Computed values

compound	symmetry	case	functional	remark	result
aluminum nitride	P6$_{3}$mc	ordered alloy with Te substituting for 1 of 8 N atoms, WZ structure, P3m1 Al$_{8}$N$_{7}$Te cell, charge state q = 0, tension ∥ [0001], other σ$_{ij}$ = 0	r²SCAN	the structure may change to another form before the highest stress	shortest Al-N distance (among the unstrained crystal's neighbours, at the highest stress) 1.9 Å; longest Al-N distance (among the unstrained crystal's neighbours, at the highest stress) 4.30 Å; shortest Al-Te distance (among the unstrained crystal's neighbours, at the highest stress) 2.46 Å; longest Al-Te distance (among the unstrained crystal's neighbours, at the highest stress) 2.79 Å
free-standing (001) slab of antipolar orthorhombic (Pbca) ZrO$_{2}$ with 6 cation layers	-	bare surfaces, (hkl) referred to 10.1 × 5.3 × 5.1 Å, 1 Ti-for-Zr substitution per 53 Å² cell, dopants in the second cation layer	PBEsol on r2SCAN+rVV10 geometries	not checked against measurements; includes a lasting rearrangement of the host	solution energy (taking up rutile TiO2 and giving off monoclinic ZrO2) 0.206 eV per Ti; change on doping in the vacuum-level step (face near the dopants minus far face) 0.66 eV
Al at the coincidence interface between Ru(0001) and bilayer graphene	-	a single solute atom per 0.82 nm², 13:16 in-plane cell ratio, misoriented by 13.9°, graphene strained -1%/-1%	rev-vdW-DF2	the same calculation in r2SCAN missed its lab check; an idealized interface, with no sites tried inside the graphene	Rice-Wang change in the work of separation per solute atom (negative if embrittling) (solute on the Ru fracture surface) -0.16 eV
the aqueous cleavage of the In-O bond of In(OH)2(H2O)-OSn(OH)3 (a cluster model of an oxide of In, Ga, Zn or Sn, such as IGZO or ITO) by water	-	3 further explicit waters, in pure water, hydrolysis	ωB97M-V/SMD//B3LYP-D4	this method missed its lab check; the metal has fewer neighbors than in many solids, so may react far more easily than its film; the metal may hold too few waters; ωB97M-V's barriers on metals are below measured ones; forms with a further bridge, which can be much lower, were left out	gas-phase electronic part of the Gibbs energy barrier at 25 °C -37.6 kJ/mol; continuum solvation part of the Gibbs energy barrier at 25 °C 82.3 kJ/mol; zero-point part of the Gibbs energy barrier at 25 °C 1.5 kJ/mol; thermal enthalpy part of the Gibbs energy barrier at 25 °C -3.1 kJ/mol; entropic (-TΔS) part of the Gibbs energy barrier at 25 °C 5.3 kJ/mol